Simulation summary

compound, space group, case, method, remark, result
Sr2AsI, -, "(11-20)-oriented slab, ~9 Å thick, indexed on the ordered crystal's axes, outermost As replaced by Sb", HSE, -, theoretical smallest direct gap 1.627 eV
SrLaRu2Si2, P4mm, "neutral Ru vacancy, 24-atom cell, from the pure elements", SG4, -, defect formation energy 2.28 eV
Ag6SiSO8, "I41/amd, tetragonal", "point defect Mn_Ag (4-fold site), 1 of 12 replaced", GGA-PBEsol, "doubtful: the moment doesn't fit the electron count, so bands are partly filled on this k-mesh", net spin moment of the cell 4.966 μB; largest spin moment on one atom 4.205 μB
RbLiPbCl6 (rubidium lithium lead chloride), "P312, trigonal", -, GGA-PBEsol, -, lowest optical phonon at the zone centre (negative if imaginary) 43.21 cm⁻¹; mean electronic relative permittivity 3.063; long-wavelength refractive index (mean over directions) 1.750